DFT results

optB88-vdW//r2SCAN+rVV10 gives the reaction HfCp(NMe2)3 → Hf(C5H5)(NMe2)2* + NMe2* (HfCp(NMe2)3 = (cyclopentadienyl)tris(dimethylamido)hafnium) at a full inhibitor layer of butylamine (bound by BuNH2 → C4H10N* + ½ H2; 2.5 per nm²) on Ru (0001), bare (1.57 nm² cell) (remark: not checked against measurements; an unconfirmed saddle; the inhibitors move aside, over an unknown barrier) a saddle-point energy relative to the isolated reactants of 1.45 eV, an E$_{TS}$ − E$_{IS}$, with the adsorbed state as initial state (IS) of 2.54 eV and a change in transition-state energy due to the inhibitor (inhibited − uninhibited, most favorable site on each) of 3.16 eV.
HSE06-D3(BJ)//r2SCAN+rVV10 gives the reaction Mo(NMe2)4 → Mo(NMe2)3* + NMe2* (opening one of the surface's Si-Si bonds; Mo(NMe2)4 = tetrakis(dimethylamido)molybdenum) on Si(100)-(2×1), with one H on each dimer atom (1.18 nm² cell) (remark: r2SCAN+rVV10 missed its lab check on barriers; a higher saddle may lie on the way; a structure isn't fully relaxed; an unconfirmed saddle) a saddle-point energy relative to the isolated reactants of 0.26 eV.
rev-vdW-DF2//r2SCAN+rVV10 gives the reaction [C2H3O2]* + Ru(dmpd)2 → dmpd* + [C2H3O2]Ru(dmpd) (Ru(dmpd)2 = bis(2,4-dimethylpentadienyl)ruthenium) at a full inhibitor layer of acetic acid (bound by AcOH + OH* → C2H3O2* + H2O; 0.7 per nm²) on SiOCH, modeled as methylated amorphous SiO$_{2}$ with 2.8 Si-CH$_{3}$ and 1.4 OH per nm² (1.45 nm² cell) (remark: not checked against measurements; a higher saddle may lie on the way; a spectator ligand has slipped on or left its metal; from a constrained structure, not a true saddle; one patch of a glass that a learned potential made; the slab may have a lower form) a saddle-point energy relative to the isolated reactants of 3.07 eV and an E$_{TS}$ − E$_{IS}$, with the adsorbed state as initial state (IS) of 3.64 eV.
r2SCAN+rVV10 gives the reaction O-H* + MoO2Cl2 → O-MoO2Cl* + HCl at a full inhibitor layer of trimethoxy(propyl)silane (bound by Si(nPr)(OMe)3 + H* → SiC5H13O2* + CH4O; 2.3 per nm²), less one molecule per cell, on hydroxylated monoclinic ZrO$_{2}$($\bar{1}$11) with 4.5 bridging OH nm⁻² (1.33 nm² cell) (remark: not checked against measurements; an unconfirmed saddle) a saddle-point energy relative to the isolated reactants of -2.00 eV, an E$_{TS}$ − E$_{IS}$, with the adsorbed state as initial state (IS) of 0.51 eV and a change in transition-state energy due to the inhibitor (inhibited − uninhibited, most favorable site on each) of 0.17 eV.
r2SCAN+rVV10 gives the reaction [C2H3O2]* + Hf(NEtMe)4 → NEtMe* + [C2H3O2]Hf(NEtMe)3* (Hf(NEtMe)4 = tetrakis(ethylmethylamido)hafnium) at a full inhibitor layer of acetic acid (bound by AcOH + OH* → C2H3O2* + H2O; 6.7 per nm²), less one molecule per cell, on amorphous HfO$_{2}$ film surface with an areal OH density of 6.7/nm² (1.19 nm² cell) (remark: not checked against measurements; an unconfirmed saddle; one patch of a glass that a learned potential made) a saddle-point energy relative to the isolated reactants of 0.94 eV.
r2SCAN+rVV10 gives the reaction Si-CH3 + HF → Si-F + CH4 of one molecule with one Si-CH3 bond in carbon-doped oxide (SiCOH) with two CH3 for every three Si (amorphous Si$_{27}$C$_{18}$O$_{45}$H$_{54}$ model) (mean over 3 typical bonds) (remark: barely checked against measurements; the glass is a bond-switching model; probably about 0.2 eV too low, to judge by coupled cluster on molecules) a reaction barrier measured from the free molecule and the empty glass of 1.38 eV and an activation energy relative to the molecule's lowest-energy state next to the bond of 1.85 eV.
r2SCAN+rVV10 predicts that the reaction Ru(tmm)(CO)3 → Ru(CO)3* + tmm* (Ru(tmm)(CO)3 = tricarbonyl(trimethylenemethane)ruthenium) at a full inhibitor layer of hexanethiol (bound by HexSH → C6H13S* + ½ H2; 6.1 per nm²), less one molecule per cell, on Cu (111), bare (1.48 nm² cell) (remark: not checked against measurements; a surface atom is drawn up, over an unknown barrier; from a constrained structure, not a true saddle) has a saddle-point energy relative to the isolated reactants of 3.42 eV, an E$_{TS}$ − E$_{IS}$, with the adsorbed state as initial state (IS) of 3.99 eV and a change in transition-state energy due to the inhibitor (inhibited − uninhibited, most favorable site on each) of 3.96 eV.
rev-vdW-DF2//r2SCAN+rVV10 gives the reaction [C5H9O2]* + Mo(CO)6 → [C5H9O2]Mo(CO)5* + CO at a full inhibitor layer of pivalic acid (bound by tBuCOOH + OH* → C5H9O2* + H2O; 3.6 per nm²), less one molecule per cell, on amorphous Al$_{2}$O$_{3}$ film surface with an areal OH density of 7.2/nm² (1.11 nm² cell) (remark: not checked against measurements; one patch of a glass that a learned potential made; the slab has a lower form) a saddle-point energy relative to the isolated reactants of 1.40 eV, an E$_{TS}$ − E$_{IS}$, with the adsorbed state as initial state (IS) of 1.84 eV, an E(adsorbed products) − E(separated reactants) of 0.87 eV and a reaction energy to the fully separated products, referenced to the separated reactants of 1.23 eV.